{"formula": "the reaction CH3C(C)CC(CH2)CH2* + O* → CH3C(C)CC(CH)CH2* + OH* on Ru(10-15)", "xc": "harmonic transition-state theory on rev-vdW-DF2", "remark": "this method missed its lab check on barriers", "log10 of the forward rate constant in s⁻¹ (200 °C, per site at unit coverages)": -1.8, "log10 of the forward rate constant in s⁻¹ (300 °C, per site at unit coverages)": 0.9, "log10 of the forward rate constant in s⁻¹ (400 °C, per site at unit coverages)": 2.8, "log10 of the backward rate constant in s⁻¹ (300 °C, per site at unit coverages)": 3.0}
{"formula": "SiHN(CH₃)₂* → SiN(CH₃)₂* + H* on Co/Si-terminated CoSi(100)", "xc": "harmonic transition-state theory on r2SCAN+rVV10//rev-vdW-DF2", "remark": "the same calculation in rev-vdW-DF2 missed its lab check on barriers; the slab's lower magnetic state isn't used", "log10 of the forward rate constant in s⁻¹ (200 °C)": 8.1, "log10 of the forward rate constant in s⁻¹ (300 °C)": 9.1, "log10 of the forward rate constant in s⁻¹ (400 °C)": 9.8}
{"formula": "surface reaction cyclo[C(CH₂)CHCHCHCH](ads) → cyclo[C(CH₂)CCHCHCH](ads) + H(ads) on Pt(111)", "xc": "harmonic transition-state theory on RPBE//rev-vdW-DF2", "log10 of the forward rate constant in s⁻¹ (200 °C)": -2.6, "log10 of the forward rate constant in s⁻¹ (300 °C)": 0.1, "log10 of the forward rate constant in s⁻¹ (400 °C)": 2.0, "log10 of the backward rate constant in s⁻¹ (300 °C, per site at unit coverages)": 7.2, "log10 of the reaction probability per collision from the gas (300 °C)": -5.7}
{"formula": "F loss from TaF₃* to give TaF₂* and F* on the N-terminated (10-11) facet of epsilon-TaN", "xc": "harmonic transition-state theory on RPBE//rev-vdW-DF2", "log10 of the forward rate constant in s⁻¹ (200 °C)": 9.2, "log10 of the forward rate constant in s⁻¹ (300 °C)": 9.8, "log10 of the forward rate constant in s⁻¹ (400 °C)": 10.3, "log10 of the backward rate constant in s⁻¹ (300 °C, per site at unit coverages)": 3.9, "log10 of the reaction probability per collision from the gas (300 °C)": 0.0}
{"formula": "CCHC(C)O(ads) → CCC(C)O(ads) + H(ads) on the Mo(110) surface", "xc": "harmonic transition-state theory on r2SCAN+rVV10//rev-vdW-DF2", "remark": "the same calculation in rev-vdW-DF2 missed its lab check on barriers", "log10 of the forward rate constant in s⁻¹ (200 °C)": 4.1, "log10 of the forward rate constant in s⁻¹ (300 °C)": 5.7, "log10 of the forward rate constant in s⁻¹ (400 °C)": 6.8, "log10 of the backward rate constant in s⁻¹ (300 °C, per site at unit coverages)": 4.2}
{"formula": "detachment of CH₃C(O)CHC(CH₂)O from the Rh adatom of Rh(CH₃C(O)CHC(CH₂)O)* on Rh(211), with CH₃C(O)CHC(CH₂)O remaining on the surface", "xc": "harmonic transition-state theory on RPBE//rev-vdW-DF2", "remark": "the barrier may be far too high, as the path may not begin at the reactant's lowest pose", "log10 of the forward rate constant in s⁻¹ (200 °C)": 2.6, "log10 of the forward rate constant in s⁻¹ (300 °C)": 4.5, "log10 of the forward rate constant in s⁻¹ (400 °C)": 5.8, "log10 of the backward rate constant in s⁻¹ (300 °C, per site at unit coverages)": 6.7}
{"formula": "surface reaction CH₃CH_ads → CH₂CH_ads + H_ads on tetragonal MoSi₂(110) terminated by both Mo and Si atoms", "xc": "harmonic transition-state theory on r2SCAN+rVV10//rev-vdW-DF2", "remark": "the same calculation in rev-vdW-DF2 missed its lab check on barriers", "log10 of the forward rate constant in s⁻¹ (200 °C)": 6.3, "log10 of the forward rate constant in s⁻¹ (300 °C)": 7.4, "log10 of the forward rate constant in s⁻¹ (400 °C)": 8.1, "log10 of the backward rate constant in s⁻¹ (300 °C, per site at unit coverages)": 8.7}
{"formula": "reaction cyclo[C(CH2CH3)(Si)CHCHCHCH]* → (EtCp)* + Si* on Si-terminated CoSi2(111)", "xc": "harmonic transition-state theory on optB88-vdW//rev-vdW-DF2", "remark": "the same calculation in rev-vdW-DF2 missed its lab check on barriers", "log10 of the forward rate constant in s⁻¹ (200 °C)": 5.1, "log10 of the forward rate constant in s⁻¹ (300 °C)": 6.5, "log10 of the forward rate constant in s⁻¹ (400 °C)": 7.4, "log10 of the backward rate constant in s⁻¹ (300 °C, per site at unit coverages)": 7.6}
{"formula": "dissociation of adsorbed CH₃NH into CH₂NH* and H* on Si-terminated t-WSi₂(112) (tetragonal)", "xc": "harmonic transition-state theory on optB88-vdW//rev-vdW-DF2", "remark": "the same calculation in rev-vdW-DF2 missed its lab check on barriers", "log10 of the forward rate constant in s⁻¹ (200 °C)": -0.3, "log10 of the forward rate constant in s⁻¹ (300 °C)": 1.8, "log10 of the forward rate constant in s⁻¹ (400 °C)": 3.3, "log10 of the backward rate constant in s⁻¹ (300 °C, per site at unit coverages)": 4.3}
{"formula": "surface reaction SiCH₃* → CH₃* + Si* on the Si-terminated Mo₃Si(110) surface", "xc": "harmonic transition-state theory on rev-vdW-DF2", "remark": "this method missed its lab check on barriers", "log10 of the forward rate constant in s⁻¹ (200 °C)": 1.6, "log10 of the forward rate constant in s⁻¹ (300 °C)": 3.5, "log10 of the forward rate constant in s⁻¹ (400 °C)": 4.8, "log10 of the backward rate constant in s⁻¹ (300 °C, per site at unit coverages)": 4.2}
{"formula": "surface step CH₂CH(O)CHCH* + O* → CH₂CH(O)CHC* + OH* on the (111) face of iridium", "xc": "harmonic transition-state theory on optB88-vdW//rev-vdW-DF2", "remark": "the same calculation in rev-vdW-DF2 missed its lab check on barriers", "log10 of the forward rate constant in s⁻¹ (200 °C, per site at unit coverages)": 1.3, "log10 of the forward rate constant in s⁻¹ (300 °C, per site at unit coverages)": 3.4, "log10 of the forward rate constant in s⁻¹ (400 °C, per site at unit coverages)": 4.8, "log10 of the backward rate constant in s⁻¹ (300 °C, per site at unit coverages)": 2.4}
{"formula": "dissociation of adsorbed AlH₃Cl into AlH₃* and Cl* on Al-terminated θ-CuAl₂(001)", "xc": "harmonic transition-state theory on r2SCAN+rVV10//rev-vdW-DF2", "remark": "the same calculation in rev-vdW-DF2 missed its lab check on barriers", "log10 of the forward rate constant in s⁻¹ (200 °C)": 8.8, "log10 of the forward rate constant in s⁻¹ (300 °C)": 9.6, "log10 of the forward rate constant in s⁻¹ (400 °C)": 10.2, "log10 of the backward rate constant in s⁻¹ (300 °C, per site at unit coverages)": 11.3}
{"formula": "decomposition of adsorbed Al(CH₃CH(CH₂)CH₃)I2 to adsorbed AlI₂ and CH₃CH(CH₂)CH₃ on aluminum-terminated Al₃Ta(110)", "xc": "harmonic transition-state theory on rev-vdW-DF2", "remark": "this method missed its lab check on barriers; no saddle was found on the path", "log10 of the forward rate constant in s⁻¹ (200 °C)": 8.8, "log10 of the forward rate constant in s⁻¹ (300 °C)": 9.7, "log10 of the forward rate constant in s⁻¹ (400 °C)": 10.4, "log10 of the backward rate constant in s⁻¹ (300 °C, per site at unit coverages)": 13.1, "log10 of the reaction probability per collision from the gas (300 °C)": 0.0}
{"formula": "dissociation of surface-bound cyclo[C(CH₂CH₃)(SiCl₂)CHCHCHCH] into cyclo[C(CH₂CH₃)(SiCl)CHCHCHCH]* and Cl* on NiSi₂(111) terminated by Si", "xc": "harmonic transition-state theory on RPBE//rev-vdW-DF2", "log10 of the forward rate constant in s⁻¹ (200 °C)": 3.4, "log10 of the forward rate constant in s⁻¹ (300 °C)": 5.1, "log10 of the forward rate constant in s⁻¹ (400 °C)": 6.2, "log10 of the backward rate constant in s⁻¹ (300 °C, per site at unit coverages)": 0.2}
{"formula": "reaction Mo(N(CH3)2)2* → Mo(N(CH3)2)* + N(CH3)2* on Mo/N-terminated β-Mo2N(001)", "xc": "harmonic transition-state theory on optB88-vdW//rev-vdW-DF2", "remark": "the same calculation in rev-vdW-DF2 missed its lab check on barriers; the saddle has no imaginary mode on a rigid slab; an earlier saddle may be higher", "log10 of the forward rate constant in s⁻¹ (200 °C)": 0.9, "log10 of the forward rate constant in s⁻¹ (300 °C)": 3.0, "log10 of the forward rate constant in s⁻¹ (400 °C)": 4.5, "log10 of the backward rate constant in s⁻¹ (300 °C, per site at unit coverages)": 11.0}
{"formula": "surface step CH₃CH₂OH* + I* → CH₃CH₂O* + HI* on the (111) face of copper", "xc": "harmonic transition-state theory on RPBE//rev-vdW-DF2", "remark": "only an estimate, as no saddle converged", "log10 of the forward rate constant in s⁻¹ (200 °C, per site at unit coverages)": -5.2, "log10 of the forward rate constant in s⁻¹ (300 °C, per site at unit coverages)": -2.1, "log10 of the forward rate constant in s⁻¹ (400 °C, per site at unit coverages)": 0.1, "log10 of the backward rate constant in s⁻¹ (300 °C, per site at unit coverages)": 10.8}
{"formula": "CHCNCH* → CHNCC* + H* on Al/Co-terminated CoAl(110)", "xc": "harmonic transition-state theory on optB88-vdW//rev-vdW-DF2", "remark": "the same calculation in rev-vdW-DF2 missed its lab check on barriers", "log10 of the forward rate constant in s⁻¹ (200 °C)": 2.6, "log10 of the forward rate constant in s⁻¹ (300 °C)": 4.5, "log10 of the forward rate constant in s⁻¹ (400 °C)": 5.9, "log10 of the backward rate constant in s⁻¹ (300 °C, per site at unit coverages)": 6.0}
{"formula": "conversion of adsorbed AlH(CH₃)₂Cl and adsorbed Rh(CO)₂ into adsorbed Al(CH₃)₂Cl and adsorbed RhH(CO)₂ on Al/Rh-terminated RhAl(110)", "xc": "harmonic transition-state theory on r2SCAN+rVV10//rev-vdW-DF2", "remark": "the same calculation in rev-vdW-DF2 missed its lab check on barriers; a bond is so stretched that an adsorbate may be little more than its pieces; the saddle has no imaginary mode on a rigid slab; the barrier may be far too high, as the path may not begin at the reactant's lowest pose", "log10 of the forward rate constant in s⁻¹ (200 °C, per site at unit coverages)": 1.3, "log10 of the forward rate constant in s⁻¹ (300 °C, per site at unit coverages)": 3.3, "log10 of the forward rate constant in s⁻¹ (400 °C, per site at unit coverages)": 4.7}
{"formula": "AlBrCl₃* → AlBrCl₂* + Cl* on Al/Sc-terminated Al₃Sc(111)", "xc": "harmonic transition-state theory on r2SCAN+rVV10//rev-vdW-DF2", "remark": "the same calculation in rev-vdW-DF2 missed its lab check on barriers", "log10 of the forward rate constant in s⁻¹ (200 °C)": 9.0, "log10 of the forward rate constant in s⁻¹ (300 °C)": 9.6, "log10 of the forward rate constant in s⁻¹ (400 °C)": 10.0, "log10 of the backward rate constant in s⁻¹ (300 °C, per site at unit coverages)": 2.7}
{"formula": "dissociation of adsorbed BCl into adsorbed B and Cl on W(110)", "xc": "harmonic transition-state theory on optB88-vdW//rev-vdW-DF2", "remark": "the same calculation in rev-vdW-DF2 missed its lab check on barriers", "log10 of the forward rate constant in s⁻¹ (200 °C)": 6.4, "log10 of the forward rate constant in s⁻¹ (300 °C)": 7.4, "log10 of the forward rate constant in s⁻¹ (400 °C)": 8.1, "log10 of the backward rate constant in s⁻¹ (300 °C, per site at unit coverages)": 3.8}